Computed values

hybrid DFT (HSE06) run on Ag3SbS2Te2 (No. 5) finished: computed E_gap = 0.7 eV
rMS-RPBEl run on MnAl2Si (No. 194) finished: computed E_gap = 0.0 eV
DSH run on Cu2AgAl3S6 (C2) finished: computed E_gap = 3.3 eV
LDA+SOC run on ordered KBeP0.5As0.5 (No. 187) finished: computed E_gap = 0.7 eV